Computed values

At the DFT (r2SCAN) level, tetragonal CsRh₂As₂ [I4/mmm] shows an interband ε2 (3 eV) of 8.5 and an interband ε2 (5 eV) of 4.3.
According to r²SCAN+rVV10, tetragonal La₅CTe₄ [I4] has an interband ε2 (3 eV) of 5.0 and an interband ε2 (5 eV) of 9.5.
According to DFT (r2SCAN), orthorhombic Ba₇Ge₃N₂ [Cmmm] has an interband ε2 (3 eV) of 12 and an interband ε2 (5 eV) of 4.3.
According to DFT (r2SCAN), tetragonal RhIrAl₂ [P4/mmm] has an interband ε2 (0.5 eV) of 18, an interband ε2 (0.75 eV) of 24, an interband ε2 (1 eV) of 27, an interband ε2 (1.25 eV) of 25, an interband ε2 (1.5 eV) of 18 and an interband ε2 (2 eV) of 13.
According to DFT (r2SCAN), cubic Co₃Al [Pm3̄m] has an interband ε2 (0.5 eV) of 26, an interband ε2 (0.75 eV) of 62, an interband ε2 (1 eV) of 60, an interband ε2 (1.25 eV) of 37, an interband ε2 (1.5 eV) of 30 and an interband ε2 (2 eV) of 15.
At the DFT (r2SCAN) level, Ca3Au4Zn4 [Immm] shows an interband ε2 (0.5 eV) of 92, an interband ε2 (0.75 eV) of 61, an interband ε2 (1 eV) of 54, an interband ε2 (1.25 eV) of 39, an interband ε2 (1.5 eV) of 26 and an interband ε2 (2 eV) of 13.
At the DFT (r2SCAN) level, tetragonal LiRu₂B₂ [P4/mbm] shows an interband ε2 (0.5 eV) of 25, an interband ε2 (0.75 eV) of 29, an interband ε2 (1 eV) of 20, an interband ε2 (1.25 eV) of 15, an interband ε2 (1.5 eV) of 22 and an interband ε2 (2 eV) of 23.
At the DFT (r2SCAN) level, orthorhombic TiMo₃ [Immm] shows an interband ε2 (3 eV) of 21 and an interband ε2 (5 eV) of 17.
According to DFT (r2SCAN), In6Sn5 [C2/m] has an interband ε2 (0.5 eV) of 183, an interband ε2 (0.75 eV) of 110, an interband ε2 (1 eV) of 76, an interband ε2 (1.25 eV) of 58, an interband ε2 (1.5 eV) of 43 and an interband ε2 (2 eV) of 22.
According to DFT (r2SCAN), CaLaAgSn [F-43m] has an interband ε2 (0.5 eV) of 28, an interband ε2 (0.75 eV) of 16, an interband ε2 (1 eV) of 14, an interband ε2 (1.25 eV) of 19, an interband ε2 (1.5 eV) of 20 and an interband ε2 (2 eV) of 18.
According to DFT (r2SCAN), orthorhombic LaCu₆Al₅ [Fddd] has an interband ε2 (0.5 eV) of 57, an interband ε2 (0.75 eV) of 47, an interband ε2 (1 eV) of 45, an interband ε2 (1.25 eV) of 40, an interband ε2 (1.5 eV) of 34 and an interband ε2 (2 eV) of 28.
According to DFT (r2SCAN), CaMg2In3 [P63/mmc] has an interband ε2 (0.5 eV) of 85, an interband ε2 (0.75 eV) of 93, an interband ε2 (1 eV) of 81, an interband ε2 (1.25 eV) of 51, an interband ε2 (1.5 eV) of 46 and an interband ε2 (2 eV) of 20.
According to DFT (r2SCAN), cubic NbMnFeGe [F4̄3m] has an interband ε2 (3 eV) of 27 and an interband ε2 (5 eV) of 12.
According to DFT (r2SCAN), tetragonal YPt₉Sn₂ [P4/mmm] has an interband ε2 (3 eV) of 17 and an interband ε2 (5 eV) of 9.2.
At the r²SCAN+rVV10 level, Ba2Cd [I4/mmm] shows an interband ε2 (0.5 eV) of 30, an interband ε2 (0.75 eV) of 30, an interband ε2 (1 eV) of 21, an interband ε2 (1.25 eV) of 18, an interband ε2 (1.5 eV) of 19 and an interband ε2 (2 eV) of 7.2.
At the DFT (r2SCAN) level, rhombohedral Y₈GaP₃Se₄ [R3̄m] shows an interband ε2 (3 eV) of 7.7 and an interband ε2 (5 eV) of 7.1.
At the DFT (r2SCAN) level, VRh2Zn [P4/mmm] shows an interband ε2 (0.5 eV) of 60, an interband ε2 (0.75 eV) of 46, an interband ε2 (1 eV) of 42, an interband ε2 (1.25 eV) of 33, an interband ε2 (1.5 eV) of 31 and an interband ε2 (2 eV) of 35.
According to DFT (r2SCAN), Sr2Rh4SnGe3 [P-4m2] has an interband ε2 (0.5 eV) of 84, an interband ε2 (0.75 eV) of 49, an interband ε2 (1 eV) of 34, an interband ε2 (1.25 eV) of 35, an interband ε2 (1.5 eV) of 22 and an interband ε2 (2 eV) of 11.
At the DFT (r2SCAN) level, Ba2NiPdZn6 [Fm-3m] shows an interband ε2 (0.5 eV) of 32, an interband ε2 (0.75 eV) of 31, an interband ε2 (1 eV) of 6.4, an interband ε2 (1.25 eV) of 5.1, an interband ε2 (1.5 eV) of 11 and an interband ε2 (2 eV) of 14.
According to DFT (r2SCAN), orthorhombic V₄Mn₃Ga [Pmmm] has an interband ε2 (0.5 eV) of 61, an interband ε2 (0.75 eV) of 38, an interband ε2 (1 eV) of 28, an interband ε2 (1.25 eV) of 22, an interband ε2 (1.5 eV) of 18 and an interband ε2 (2 eV) of 18.
At the DFT (r2SCAN) level, Sc2VRu5B2 [P4/mbm] shows an interband ε2 (0.5 eV) of 54, an interband ε2 (0.75 eV) of 47, an interband ε2 (1 eV) of 32, an interband ε2 (1.25 eV) of 22, an interband ε2 (1.5 eV) of 21 and an interband ε2 (2 eV) of 30.
At the DFT (r2SCAN) level, tetragonal Pd₂Pt₂SeS₃ [P4̄m2] shows an interband ε2 (0.5 eV) of 1.7, an interband ε2 (0.75 eV) of 1.1, an interband ε2 (1 eV) of 1.2, an interband ε2 (1.25 eV) of 4.8, an interband ε2 (1.5 eV) of 7.6 and an interband ε2 (2 eV) of 15.
According to DFT (r2SCAN), Ti4Mo3Cu [Pmmm] has an interband ε2 (0.5 eV) of 116, an interband ε2 (0.75 eV) of 78, an interband ε2 (1 eV) of 56, an interband ε2 (1.25 eV) of 32, an interband ε2 (1.5 eV) of 24 and an interband ε2 (2 eV) of 24.
According to DFT (r2SCAN), tetragonal Hf₃Mn₂In [P4/mmm] has an interband ε2 (0.5 eV) of 16, an interband ε2 (0.75 eV) of 30, an interband ε2 (1 eV) of 21, an interband ε2 (1.25 eV) of 22, an interband ε2 (1.5 eV) of 20 and an interband ε2 (2 eV) of 23.
According to DFT (r2SCAN), orthorhombic Hf₂Zr₃In₃ [Immm] has an interband ε2 (0.5 eV) of 63, an interband ε2 (0.75 eV) of 43, an interband ε2 (1 eV) of 37, an interband ε2 (1.25 eV) of 29, an interband ε2 (1.5 eV) of 27 and an interband ε2 (2 eV) of 21.
According to DFT (r2SCAN), cubic HfZrMo₄ [F4̄3m] has an interband ε2 (0.5 eV) of 26, an interband ε2 (0.75 eV) of 24, an interband ε2 (1 eV) of 41, an interband ε2 (1.25 eV) of 44, an interband ε2 (1.5 eV) of 48 and an interband ε2 (2 eV) of 41.
According to DFT (r2SCAN), monoclinic Ca₃In₂ [C2/c] has an interband ε2 (3 eV) of 4.8 and an interband ε2 (5 eV) of 5.4.
According to DFT (r2SCAN), tetragonal Ba₂MgAg₇ [P4̄m2] has an interband ε2 (3 eV) of 3.4 and an interband ε2 (5 eV) of 4.1.
According to DFT (r2SCAN), hexagonal SrNi₃Ga₂ [P6/mmm] has an interband ε2 (0.5 eV) of 52, an interband ε2 (0.75 eV) of 46, an interband ε2 (1 eV) of 50, an interband ε2 (1.25 eV) of 31, an interband ε2 (1.5 eV) of 20 and an interband ε2 (2 eV) of 8.9.
At the DFT (r2SCAN) level, tetragonal LaIr₂GaSi [P4/nmm] shows an interband ε2 (3 eV) of 15 and an interband ε2 (5 eV) of 8.0.
At the DFT (r2SCAN) level, orthorhombic Ag₂SbAsSe₄ [Imma] shows an interband ε2 (0.5 eV) of 0.61, an interband ε2 (0.75 eV) of 0.61, an interband ε2 (1 eV) of 14, an interband ε2 (1.25 eV) of 19, an interband ε2 (1.5 eV) of 17 and an interband ε2 (2 eV) of 46.
At the DFT (r2SCAN) level, La2Cu2Al [P4/mbm] shows an interband ε2 (0.5 eV) of 68, an interband ε2 (0.75 eV) of 61, an interband ε2 (1 eV) of 44, an interband ε2 (1.25 eV) of 29, an interband ε2 (1.5 eV) of 22 and an interband ε2 (2 eV) of 16.